Computed values

Compound	Case	Method	Remark	Zn 2p core-level shift (CLS) from the mean Zn binding energy in the pristine film [eV]
low-density amorphous structure of InGaZnO4 at 4.75 grams per cubic centimetre	Zn atom (neighbours O at 1.88, 1.98, 2.00 and 2.08 Å; nearest metal Ga at 2.87 Å), quenched sample no. 7, free of defects	r2SCAN ΔSCF	not checked against measurements; a learned potential made the glass	-0.28